Simulation summary

Formula & Space group & System & observed & Method & Formation energy per atom [eV/atom] \\
\hline
CrCl2 & P4/mbm & - & CrCl2 (orthorhombic, Pnnm): formation enthalpy = -94.5 kcal/mol (298 K) & DFT-r2SCAN & -1.34 \\
triclinic Mo3MnK4O12 & P1, No. 1 & - & - & r2SCAN+U & -2.12 \\
tetragonal Co2O2(SO4)·3H2O & I4_1, No. 80 & NM calculation & - & r2SCAN+rVV10 & -1.20 \\
trigonal Mn3Si2O9H4 & P31m, No. 157 & - & - & r2SCAN+U+rVV10 & -2.07 \\
tetragonal CrCsO2 & I-42d, No. 122 & - & - & r2SCAN+U & -1.84 \\
orthorhombic Sn2RhTb & Cmcm, No. 63 & - & - & DFT-PBE & -0.71 \\
hexagonal Zn3Rh2La & P6/mmm, No. 191 & - & - & DFT-r2SCAN & -0.57 \\
triclinic Pd3MnK4F12 & P-1, No. 2 & - & - & DFT-HSE06 & -2.24 \\
rhombohedral RbF3 & R-3m, No. 166 & - & - & B3LYP & -1.43 \\
monoclinic Co3Te2Se2 & C2/m, No. 12 & - & - & r2SCAN+rVV10 & -0.20 \\
NiMn3S4 & Fmm2 & - & - & r2SCAN+rVV10 & -0.90 \\
cubic BaKSb & F-43m, No. 216 & - & - & r2SCAN+rVV10 & -0.96 \\
trigonal BaPbAs2O8 & P321, No. 150 & - & - & DFT-r2SCAN & -1.64 \\
CuScW2O8 & P1 & - & - & DFT-r2SCAN & -2.41 \\
orthorhombic AgRa2O3 & Immm, No. 71 & - & - & DFT-r2SCAN & -1.90 \\
TiOsGa & P63/mmc & - & - & DFT-PBE & -0.28 \\